{"compound": "[Ni(C3H6NO3)(H2O)4]⁺ in aqueous solution", "system": "octahedral, triplet, ligand bound by 1 amine N and 1 carboxyl O, protonated at alcohol O; ligand, in any protonation state: L-serinate", "method": "B3LYP-D4/C-PCM with no outer waters", "bond length from Ni to the ligand's carboxyl O [Å]": 2.033, "bond length from Ni to the ligand's amine N [Å]": 2.074, "shortest bond length from Ni to water [Å]": 2.103, "longest bond length from Ni to water [Å]": 2.128}